DFT results

r2SCAN run on ZnVO3F [P21/m], at 300 K finished: frequency ω at which the normalized cumulative κ_L reaches 50% = 125 cm⁻¹, frequency ω at which the normalized cumulative κ_L reaches 90% = 609 cm⁻¹
r2SCAN run on 211 MAX phase Ti2AlC finished: α_V/3 at room temperature = 6.8 ×10⁻⁶ K⁻¹, average linear CTE (300–1000 K) = 7.9 ×10⁻⁶ K⁻¹, full-QHA average linear expansion coefficient α at room temperature = 7.0 ×10⁻⁶ K⁻¹, mode-averaged Grüneisen parameter ⟨γ⟩ at room temperature = 1.25, thermal pressure coefficient γ_V at room temperature = 2.9 MPa/K, zero-point volume expansion = 0.61 % of volume; vs experimental value: linear thermal expansion coefficient 8.7 10⁻⁶/K